crystal	system	theory	remark	Gibbs energy change ΔG for forming the prereaction complex from the separated reactants at 25 °C [kJ/mol]	Gibbs free energy of the first transition state (Si-O bond formation) relative to the separated reactants at 25 °C [kJ/mol]	ΔG(INT1, adduct) at 25 °C relative to separated reactants [kJ/mol]	Gibbs free energy ΔG at 25 °C of the second transition state, in which the Si–Si bond breaks, referenced to infinitely separated reactants [kJ/mol]	relative Gibbs energy ΔG of INT2 (bond cleaved, incoming group bound to the central atom, 25 °C, separated reactants as zero) [kJ/mol]	relative Gibbs energy of the third transition state (hydrogen transfer, 25 °C, separated reactants = 0) [kJ/mol]
Si-Si bond-breaking attack of OH⁻(aq) on the SiH2(SiH3)-SiH3 cluster model of silicon	with 4 extra explicit water molecules and 1 M etchant, via an associative route	ωB97M-V/SMD//B3LYP-D4	this method missed its lab check	27.1	45.8	33.8	48.1	33.5	39.0